First-principles data

[LDA] antipolar orthorhombic Pbca Hf0.5Zr0.5O2 with a scandium cation fraction of 12.5% and a compensating oxygen-vacancy concentration of 3.12% of O sites, clamped to the polar phase's (111) plane at 0% biaxial strain, in its own lowest orientation, one quasi-random Hf14Zr14Sc4O62 cell (remark: not checked against measurements): ΔE vs. polar Pca21 film = -5.5 meV per formula unit
[PBE0-D3(BJ)/SMD//B3LYP-D4] aqueous-phase rupture of the Si–N linkage in Si(CH3)(NH2)2-NHSiH3, a cluster mimicking SiCN, by a pair of HF molecules, 3 further explicit waters, etchant at 1 mol/L, its parts already together, associative path (remark: this method missed its lab check; the change with temperature is unreliable; probably overstates the barrier, as another protonated group would leave first; ωB97M-V's Si-N barriers are far below those from measured etch rates): log10(k_Eyring/s⁻¹) per bond at 80 °C with 1 mol/L pre-associated etchant = 6.4
[r2SCAN] ZrN in Fm-3m, in shear on (111) along [-1-12], other stresses relaxed (remark: past the first instability in r2SCAN): lowest Christoffel eigenvalue ρv² over all propagation directions at 21% shear strain = 26.7 GPa
[RPBE on r2SCAN geometries] HfO2(-111) (monoclinic, fluorinated, 18.3 F/nm²), one impact of a neutral 50 eV Xe atom, incident along the normal, on a line that passes 1.14 Å from F 1.0 Å above the top and 1.30 Å from Hf 0.5 Å below the top, slab at 0 K, at the moment of the greatest force on the projectile (remark: not checked against measurements; one trajectory, not a mean): P.E. w.r.t. the resting slab and a non-interacting projectile = 21.44 eV